Simulation summary

We ran DD-r2SCAN on the Hf self-interstitial (Hf_{i}) in monoclinic hafnium dioxide (space group P21/c) (spin state with total moment 0 μB for defect charge +4 and 1 μB for defect charge +3) (remark: an unsure charge correction; such values missed their lab check) and found that its FWHM at 0 K of the luminescence from electron capture by a centre of charge +4 is 0.50 eV.